Simulation summary

Q: What does HSE06 give for the S 2p3/2 XPS peak of 3R-MoS₂?
A: The binding energy relative to the valence band maximum is 161.38 eV.

Q: What does HSE06 give for the Sb 3d5/2 XPS peak of cubic GaAl₃Sb₄ (P-43m)?
A: The binding energy relative to the valence band maximum is 524.66 eV.